Simulation summary

Task: estimate the PET-OMat-S (machine-learned potential) result for the Hf-Cu compound HfCu2 (space group P6/mmm).
Answer: lowest q = 0 optical phonon frequency ν_opt (minus sign if imaginary) 112.7 1/cm